Computed values

r2SCAN meta-GGA gives the coincidence interface of Ru(0001) with Al-terminated α-Al2O3(0001) (matched at 3:1 surface cells, rotated by 30°, Al2O3 strained by -1.6% and -1.6%) (remark: an idealized interface) a shortest distance between ruthenium and aluminum atoms on opposite sides of the interface of 2.56 Å and a shortest distance between ruthenium and oxygen atoms on opposite sides of the interface of 2.45 Å.
r2SCAN meta-GGA predicts that the coincidence interface of Ru(0001) with N-terminated wurtzite AlN(000-1) (matched at 4:3 surface cells, rotated by 30°, AlN strained by 0.5% and 0.5%) (remark: an idealized interface) has a shortest distance between ruthenium and aluminum atoms on opposite sides of the interface of 2.83 Å and a shortest distance between ruthenium and nitrogen atoms on opposite sides of the interface of 2.20 Å.